When CaAg2 [Imma] (+2% biaxial strain in the (001) plane) is calculated with DFT-r2SCAN, the energy difference ΔE with respect to the unstrained lattice is 3.385 meV per atom and the mean in-plane stress σ∥ (positive = tensile) is 1.149 GPa.

When LiNb13O33 [C2/m] (+1.5% shear strain between [100] and [010]) is calculated with PET-OMat-S+D3(BJ) (machine-learned potential) (remark: doubtful: the cells may differ in a second way, such as a distortion that only some of them made, so their differences needn't come from the stated change), the energy difference ΔE with respect to the unstrained lattice is 0.118 meV per atom.

When monoclinic Mn2SiGe [#4] (biaxial ε∥ = +0.8%, (001) plane) is calculated with PET-OMat-S (machine-learned potential), the energy difference ΔE with respect to the unstrained lattice is 1.297 meV per atom and the mean in-plane stress σ∥ (positive = tensile) is 1.963 GPa.

When cubic intermetallic LiNbFeSn [#216] (biaxial ε∥ = +0.5%, (001) plane) is calculated with DFT-PBEsol, the energy difference ΔE with respect to the unstrained lattice is 0.513 meV per atom and the mean in-plane stress σ∥ (positive = tensile) is 1.355 GPa.

When cubic GaMo4Te4Se4 [#216] (ε_biax = +1.5% in the (001) plane, all other strains zero) is calculated with PET-OMat-S (machine-learned potential), the energy difference ΔE with respect to the unstrained lattice is 4.401 meV per atom and the mean in-plane stress σ∥ (positive = tensile) is 1.839 GPa.

When HfZr2S5Te [P1] (-2% biaxial strain in the (001) plane) is calculated with rev-vdW-DF2, the energy difference ΔE with respect to the unstrained lattice is 8.933 meV per atom and the mean in-plane stress σ∥ (positive = tensile) is -2.969 GPa.

We ran r2SCAN+D3(BJ) on triclinic C14H4S12 [#2] (ε_biax = +2.4% in the (010) plane, all other strains zero) and found that its energy difference ΔE with respect to the unstrained lattice is 2.657 meV per atom and its mean in-plane stress σ∥ (positive = tensile) is 0.849 GPa.

We ran DFT-r2SCAN on triclinic niobium vanadium oxide Nb3VO10 [#1] (ε_biax = +1.6% in the (001) plane, all other strains zero) and found that its energy difference ΔE with respect to the unstrained lattice is 4.424 meV per atom and its mean in-plane stress σ∥ (positive = tensile) is 4.188 GPa.

When tetragonal yttrium bismuth oxide Y2BiO2 [#139] (ε_[100] = +3.6%, uniaxial) is calculated with DFT (LDA) (remark: doubtful), the energy difference ΔE with respect to the unstrained lattice is 6.488 meV per atom.

We ran rVV10 on monoclinic C12H16CdN2S8 [#12] (biaxial ε∥ = -0.8%, (010) plane) and found that its energy difference ΔE with respect to the unstrained lattice is 0.153 meV per atom and its mean in-plane stress σ∥ (positive = tensile) is -0.228 GPa.

We ran MEAM (force field) on tetragonal intermetallic Fe7Pd9 [#139] (biaxial ε∥ = -0.5%, (110) plane) (remark: not the ground state; doubtful: it relaxed to a cell whose proportions differ from the given one's by over 8%) and found that its energy difference ΔE with respect to the unstrained lattice is 0.539 meV per atom and its mean in-plane stress σ∥ (positive = tensile) is -1.254 GPa.

We ran DFT-r2SCAN on orthorhombic zinc gallium fluoride ZnGaF5 [#71] (ε_[100] = -3%, uniaxial) (remark: doubtful: two programs disagree under PBEsol) and found that its energy difference ΔE with respect to the unstrained lattice is 9.249 meV per atom.

When monoclinic intermetallic BaAgNiAl5 [#12] (+1.5% strain along [010], no Poisson relaxation) is calculated with PET-MAD-S 1.6 (machine-learned potential), the energy difference ΔE with respect to the unstrained lattice is 1.585 meV per atom and the uniaxial normal stress (compression negative) is 1.704 GPa.

We ran PET-MAD-S 1.6 (machine-learned potential) on rhombohedral KClF6 [#166] (ε_biax = +1.6% in the (11-20) plane, all other strains zero) and found that its energy difference ΔE with respect to the unstrained lattice is 1.100 meV per atom and its mean in-plane stress σ∥ (positive = tensile) is 0.708 GPa.

When tetragonal intermetallic MgHfPtZn [#131] (biaxial ε∥ = +3.6%, (001) plane) is calculated with r2SCAN+rVV10 (remark: doubtful), the energy difference ΔE with respect to the unstrained lattice is 13.04 meV per atom.

When tetragonal CuBaPS4 [#82] (biaxial ε∥ = +4.5%, (001) plane) is calculated with DFT-PBEsol, the energy difference ΔE with respect to the unstrained lattice is 13.43 meV per atom and the mean in-plane stress σ∥ (positive = tensile) is 2.092 GPa.

We ran DFT-r2SCAN on rhombohedral tantalum niobium vanadium carbide Ta2Nb2VC5 [#160] (biaxial ε∥ = +0.75%, (0001) plane) (remark: doubtful) and found that its energy difference ΔE with respect to the unstrained lattice is 2.034 meV per atom.

We ran SevenNet-0 (machine-learned potential) on trigonal NbTaSi3C5 [#156] (+2% strain along [1-100], no Poisson relaxation) and found that its energy difference ΔE with respect to the unstrained lattice is 4.474 meV per atom and its uniaxial normal stress (compression negative) is 6.044 GPa.

We ran N12 on orthorhombic TaSr2NO3 [#71] (biaxial ε∥ = +1.5%, (001) plane) and found that its energy difference ΔE with respect to the unstrained lattice is 5.781 meV per atom and its mean in-plane stress σ∥ (positive = tensile) is 4.455 GPa.

When rhombohedral carbonyl sulfide [#160] (biaxial ε∥ = +2%, (10-10) plane) is calculated with DFT (LDA), the energy difference ΔE with respect to the unstrained lattice is 0.837 meV per atom and the mean in-plane stress σ∥ (positive = tensile) is 0.539 GPa.

When rhombohedral CSi5 [#155] (ε_biax = +1% in the (0001) plane, all other strains zero) is calculated with Tersoff (force field), the energy difference ΔE with respect to the unstrained lattice is 3.147 meV per atom and the mean in-plane stress σ∥ (positive = tensile) is 3.117 GPa.

We ran r2SCAN+D3(BJ) on trigonal TiHf3S4Se4 [#164] (ε_biax = +1.5% in the (0001) plane, all other strains zero) and found that its energy difference ΔE with respect to the unstrained lattice is 4.692 meV per atom and its mean in-plane stress σ∥ (positive = tensile) is 2.340 GPa.

We ran SevenNet-0+D3(BJ) (machine-learned potential) on monoclinic Ga4TeS3 [#6] (strained +1.12% in shear between [100] and [010]) and found that its energy difference ΔE with respect to the unstrained lattice is 0.185 meV per atom and its shear stress is 0.223 GPa.

When monoclinic intermetallic Co5Pd2Ni5 [#12] (ε_biax = -3% in the (010) plane, all other strains zero) is calculated with PET-OMat-S (machine-learned potential), the energy difference ΔE with respect to the unstrained lattice is 26.11 meV per atom and the mean in-plane stress σ∥ (positive = tensile) is -12.59 GPa.

We ran DFT-PBEsol on rhombohedral lanthanum aluminate (biaxial ε∥ = -1%, (10-10) plane) and found that its energy difference ΔE with respect to the unstrained lattice is 2.686 meV per atom and its mean in-plane stress σ∥ (positive = tensile) is -4.106 GPa.

We ran DFT-PBEsol on tetragonal CdLi2SiTe4 [#121] (ε_[001] = -0.75%, uniaxial) and found that its energy difference ΔE with respect to the unstrained lattice is 0.110 meV per atom and its uniaxial normal stress (compression negative) is -0.155 GPa.

When cubic calcium hydride [#225] (biaxial ε∥ = +0.5%, (001) plane) is calculated with PET-MAD-S 1.6 (machine-learned potential), the energy difference ΔE with respect to the unstrained lattice is 0.165 meV per atom and the mean in-plane stress σ∥ (positive = tensile) is 0.437 GPa.

When orthorhombic barium tungsten oxide Ba2WO5 [#62] (biaxial ε∥ = +1%, (001) plane) is calculated with DFT-r2SCAN, the energy difference ΔE with respect to the unstrained lattice is 1.183 meV per atom and the mean in-plane stress σ∥ (positive = tensile) is 1.465 GPa.

We ran rev-vdW-DF2 on monoclinic GeBiSbTe4 [#8] (biaxial ε∥ = -3.6%, (100) plane) and found that its energy difference ΔE with respect to the unstrained lattice is 20.45 meV per atom and its mean in-plane stress σ∥ (positive = tensile) is -2.739 GPa.

When Au3Cu [Pm-3m] (-2% biaxial strain in the (110) plane) is calculated with DFT-r2SCAN, the energy difference ΔE with respect to the unstrained lattice is 6.421 meV per atom and the mean in-plane stress σ∥ (positive = tensile) is -2.771 GPa.

We ran DFT-r2SCAN on rhombohedral intermetallic Hf3Ru4Zn [#166] (ε_biax = +3% in the (0001) plane, all other strains zero) (remark: doubtful) and found that its energy difference ΔE with respect to the unstrained lattice is 38.93 meV per atom.

We ran PET-MAD-S 1.6 (machine-learned potential) on δ-dinickel silicide (ε_biax = -2.25% in the (100) plane, all other strains zero) and found that its energy difference ΔE with respect to the unstrained lattice is 16.19 meV per atom and its mean in-plane stress σ∥ (positive = tensile) is -11.66 GPa.